DFT results

When C6Br4O6Ru2 (C2/m) (at 0.5 GPa) is calculated with r2SCAN+D3(BJ), the maximum distance from Ru to its first-shell neighbors is 1.902 Å and the ΔV/V is -3.720 %.
We ran DFT (r2SCAN) on Ti2RuSi2 (Immm) (-0.8% biaxial strain in the (001) plane) and found that its maximum distance from Ru to its first-shell neighbors is 2.326 Å and its strain perpendicular to the (001) plane is 0.463 %.
When Nb9Fe2Ru (C2/m, monoclinic) (ε_biax = -1% in the (001) plane) is calculated with DFT (r2SCAN), the maximum distance from Ru to its first-shell neighbors is 2.794 Å and the strain perpendicular to the (001) plane is 1.022 %.
We ran DFT (r2SCAN) on RuAsP (Pmn21) (+2% biaxial strain in the (001) plane) and found that its maximum distance from Ru to its first-shell neighbors is 2.535 Å and its strain perpendicular to the (001) plane is -0.652 %.